Computed values

rupture of the Si–N linkage of Si(NH₂)₃–NHSiH₃ (a molecular model of silicon nitride) by HF and H₃O⁺ acting together in water, 3 extra explicit H2O, [preassociated etchant] = 1 M, associative mechanism | r2SCAN-D4/SMD//B3LYP-D4 (remark: this method missed its lab check; in ωB97M-V/SMD it lies below a neighboring minimum, so is no barrier from that side) | G_rel of the 4th TS (H transfer, 25 °C, zero at separated reactants) -126.7 kJ/mol